Computed values

Calculations on the aqueous cleavage of the Si-O bond of Si(OH)2F-OSi(OH)3 (a cluster model of SiO2) by HF (3 further explicit waters, etchant at 1 mol/L, associative path) with DLPNO-CCSD(T)/CBS//B3LYP-D4 plus ωB97M-V/SMD solvation (remark: this method missed its lab check) yield a Gibbs energy of activation at 25 °C taken as the largest increase from the reactants or any preceding minimum of 47.8 kJ/mol and a log10 k (Eyring, per bond, k in s⁻¹, 25 °C, 1 M etchant) of 4.4.
With PBE0-D3(BJ)/SMD//B3LYP-D4, we obtain for hydrolytic Si–N scission by the acid H3O⁺(aq) in a Si(NH2)2F-NH2 cluster representing silicon nitride (3 additional H2O treated explicitly, etchant at 1 mol dm⁻³, associative route as a second alternative to the lowest found) (remark: this method missed its lab check; ωB97M-V's Si-N barriers are far below those from measured etch rates) a Gibbs energy of activation at 25 °C taken as the largest increase from the reactants or any preceding minimum of 51.8 kJ/mol.
With r2SCAN-D4/SMD//B3LYP-D4, we obtain for the aqueous oxidation of the Ge-Si bond of Ge(OSiH3)2(SiH3)-SiH3 (a cluster model of SiGe under its native oxide) by peracetic acid (3 further explicit waters, etchant at 1 mol/L, multistep oxidation) (remark: this method missed its lab check; ωB97M-V's barriers for Ge and SiGe are far above those from measured etch rates) a Gibbs energy of activation at 25 °C taken as the largest increase from the reactants or any preceding minimum of 73.0 kJ/mol and a log10 k (Eyring, per bond, k in s⁻¹, 25 °C, 1 M etchant) of 0.0.
With PBE0-D3(BJ)/SMD//B3LYP-D4, we obtain for aqueous-phase, H2PO4⁻-mediated Si–N hydrolysis of the SiN_x cluster model Si(NH2)3-NHSiH3 (with 3 extra explicit water molecules and 1 M etchant, via an associative route other than the lowest route identified) (remark: this method missed its lab check; ωB97M-V's Si-N barriers are far below those from measured etch rates) a Gibbs energy of activation at 25 °C taken as the largest increase from the reactants or any preceding minimum of 40.9 kJ/mol.
With DLPNO-CCSD(T)/CBS//B3LYP-D4 plus ωB97M-V/SMD solvation, we obtain for the Si–N scission reaction between F⁻ and a water-solvated silicon nitride cluster (Si(NH2)2F-NH2) (with 3 extra explicit water molecules and 1 M etchant, via an associative route other than the lowest route identified) (remark: this method missed its lab check; ωB97M-V's Si-N barriers are far below those from measured etch rates) a Gibbs energy of activation at 25 °C taken as the largest increase from the reactants or any preceding minimum of 86.8 kJ/mol.
With r2SCAN-D4/SMD//B3LYP-D4, we obtain for H3PO4-facilitated water attack on cluster-modeled SiO2 (Si(OH)2F-OSiH3) with Si-O bond rupture in an aqueous medium (3 additional explicit water molecules, 1 M etchant, associative mechanism) (remark: this method missed its lab check) a Gibbs energy of activation at 25 °C taken as the largest increase from the reactants or any preceding minimum of 47.9 kJ/mol and a log10 k (Eyring, per bond, k in s⁻¹, 25 °C, 1 M etchant) of 4.4.
With ωB97M-V/SMD//B3LYP-D4, we obtain for the wet-chemical oxidation of the silicon–germanium bond in SiH(GeH3)F–GeH3 (SiGe cluster model) by aqueous peracetic acid (multistep oxidation in 1 M etchant with 3 extra explicit solvent waters) (remark: this method missed its lab check; ωB97M-V's barriers for Ge and SiGe are far above those from measured etch rates) a Gibbs energy of activation at 25 °C taken as the largest increase from the reactants or any preceding minimum of 77.0 kJ/mol, a log10 k (Eyring, per bond, k in s⁻¹, 25 °C, 1 M etchant) of -0.7 and a per-bond log_10(k_TST/L mol⁻¹ s⁻¹) at 25 °C in the dilute limit of -0.7.
Calculations on Si-N bond scission by aqueous HF in Si(NHSiH3)2(NH2)-NH2 (a model cluster for Si3N4) (3 additional explicit water molecules, 1 M etchant, associative mechanism) with LC-ωPBE-D3(BJ)/SMD//B3LYP-D4 (remark: this method missed its lab check; ωB97M-V's Si-N barriers are far below those from measured etch rates) yield a Gibbs energy of activation at 25 °C taken as the largest increase from the reactants or any preceding minimum of 26.4 kJ/mol and a log10 k (Eyring, per bond, k in s⁻¹, 25 °C, 1 M etchant) of 8.2.
With PBE0-D3(BJ)/SMD//B3LYP-D4, we obtain for the Ge-Ge cleavage step of SiGe etching by aqueous HF (modeled with the Ge(GeH3)(SiH3)(OH)-GeH3 cluster) (3 additional explicit water molecules, 1 M etchant, direct pathway without adduct formation) (remark: this method missed its lab check; ωB97M-V's barriers for Ge and SiGe are far above those from measured etch rates) a Gibbs energy of activation at 25 °C taken as the largest increase from the reactants or any preceding minimum of 135.2 kJ/mol and a log10 k (Eyring, per bond, k in s⁻¹, 25 °C, 1 M etchant) of -10.9.
Calculations on In–N bond cleavage in InCl2(H2O)-NH2 (a cluster model of InN) by HF in aqueous solution (pathway with the entering group first bound to the metal, at 1 M etchant with 3 more explicit waters) with r2SCAN-D4/SMD//B3LYP-D4 (remark: this method missed its lab check; the metal has fewer neighbors than in many solids, so may react far more easily than its film; the metal may hold too few waters; ωB97M-V's barriers on metals are below measured ones) yield a Gibbs energy of activation at 25 °C taken as the largest increase from the reactants or any preceding minimum of 59.6 kJ/mol and a log10 k (Eyring, per bond, k in s⁻¹, 25 °C, 1 M etchant) of 2.4.
With r2SCAN-D4/SMD//B3LYP-D4, we obtain for NH3-assisted water attack on Si(SiH3)3–Cl (molecular model of halogen-etched silicon) with Si–Cl bond rupture in aqueous solution (3 additional explicit water molecules, 1 M etchant, associative mechanism) (remark: this method missed its lab check; rough, as its top isn't a saddle) a Gibbs energy of activation at 25 °C taken as the largest increase from the reactants or any preceding minimum of 31.1 kJ/mol and a log10 k (Eyring, per bond, k in s⁻¹, 25 °C, 1 M etchant) of 7.4.
Calculations on Si–H bond oxidation in Si(OH)F2-H by aqueous peracetic acid (PAA) (3 extra explicit H2O, [etchant] = 1 M, multistep oxidation, not the lowest path found) with ωB97M-V/C-PCM//B3LYP-D4 (remark: this method missed its lab check; probably too high, as this functional overestimates saddles with a long O-O bond) yield a Gibbs energy of activation at 25 °C taken as the largest increase from the reactants or any preceding minimum of 92.9 kJ/mol.